Simulation summary

At the DFT-PBEsol level, LaScInN<sub>3</sub> in Imm2, #44 shows a formation energy of -1.02 eV per atom.

At the PBE+D3(BJ) level, Pt<sub>3</sub>S<sub>2</sub>Se<sub>4</sub> in P-3m1, #164 shows a formation energy of -0.39 eV per atom.

At the PBE+U level, Sr<sub>3</sub>Cr<sub>2</sub>InO<sub>8</sub> in Pmm2, #25 shows a formation energy of -2.58 eV per atom.

According to PW91, In2GaAlO6 in P-6m2 (remark: doubtful: it includes the strain energy of another functional's geometry) has a formation energy of -1.99 eV per atom.

At the DFT-PBE level, CaCdZn<sub>6</sub>S<sub>8</sub> in P-42m, #111 shows a formation energy of -0.88 eV per atom.

According to SCAN, Hf<sub>6</sub>CoNi<sub>3</sub>Si<sub>6</sub> in Cm, #8 (remark: doubtful: it includes the strain energy of another functional's geometry) has a formation energy of -0.87 eV per atom.

At the DFT-PBE level, Mg4NiCu in P6222 shows a formation energy of -0.15 eV per atom.

According to PW91, KGaOSe in Pmm2, #25 (remark: doubtful: it includes the strain energy of another functional's geometry) has a formation energy of -1.17 eV per atom.

At the DFT-PBE level, YLuSc<sub>2</sub>O<sub>6</sub> in P-6m2, #187 shows a formation energy of -3.57 eV per atom.

At the optB88-vdW level, MoNbCrN<sub>3</sub> in Imm2, #44 (remark: doubtful: it includes the strain energy of another functional's geometry) shows a formation energy of -0.91 eV per atom.

According to PET-OMat-S (machine-learned potential), Si<sub>6</sub>C<sub>5</sub>Ge in Cm, #8 has a formation energy of 0.01 eV per atom.

According to DFT-PBE, SnGe4Si in P3m1 (remark: doubtful: it includes the strain energy of another functional's geometry) has a formation energy of 0.07 eV per atom.

At the DFT-PBEsol level, Cd5Se4Te in Imm2 shows a formation energy of -0.52 eV per atom.

According to MS2, Hf2SrBaO6 in P4/mmm (remark: doubtful: it includes the strain energy of another functional's geometry) has a formation energy of -3.55 eV per atom.

According to MACE-MPA-0 (machine-learned potential), Hf3WC4 in Pm-3m has a formation energy of -0.72 eV per atom.

At the DFT-PBE level, AlAsSe<sub>2</sub>Te<sub>2</sub> in P-6m2, #187 (remark: doubtful: it includes the strain energy of another functional's geometry) shows a formation energy of -0.09 eV per atom.

At the DFT-PBE level, ordered Si<sub>0.125</sub>Ge<sub>0.875</sub> in P-43m, #215 shows a formation energy of 0.02 eV per atom.

According to PET-OMat-S (machine-learned potential), FeCoB in Fmmm, #69 has a formation energy of -0.28 eV per atom.

According to DFT (LDA), Ge2Ga2S5 in P-3m1 has a formation energy of -0.53 eV per atom.

At the PBE+U level, Fe<sub>2</sub>K<sub>2</sub>RbO<sub>4</sub> in Fdd2 shows a formation energy of -1.59 eV per atom.

According to WC, LuHf<sub>2</sub>Zr in Pmm2, #25 has a formation energy of 0.03 eV per atom.

According to DFT (LDA), ordered PtS<sub>0.5</sub>Se<sub>1.5</sub> in P-3m1, #164 (P-3m1 chemical order, 12% hetero-pairs) (remark: doubtful: it includes the strain energy of another functional's geometry) has a formation energy of -0.40 eV per atom.

According to revTPSS, 2H-SiC in P63mc (started as wurtzite) (remark: doubtful: it includes the strain energy of another functional's geometry) has a formation energy of -0.36 eV per atom. In the lab, SiC (3C, F-43m) shows a formation enthalpy of -62.7 kJ/mol (298 K).

At the r²SCAN+rVV10 level, MoSSe in P-3m1, #164 shows a formation energy of -0.89 eV per atom.